* ordered Rb₀.₅K₁.₅PdC₂ in P3m1, No. 156, temperature: 800: PET-MAD linear thermal expansivity α averaged over 300–800 K in MD with a foundation potential 25.1 ppm/°C, α_max − α_min among the a, b and c axes (300 K to 800 K, uMLIP-MD) 51.1 ppm/°C